{"formula": "hydroxylated bixbyite In₂O₃(111) surface with 3.4 bridging OH groups per nm²", "case": "C atom (in C2F3O2; bonded to 3 F and C) of the adsorbed product of the step OH* + CF3COOH → O2CCF3* + H2O, θ = 0.56 nm⁻²", "xc": "r2SCAN+rVV10", "remark": "the product may have lower forms", "shortest bond length C-F [Å]": 1.33, "longest bond length C-F [Å]": 1.37, "bond length C-C [Å]": 1.55, "height above the adsorbate-free surface's top heavy atom [Å]": 1.9}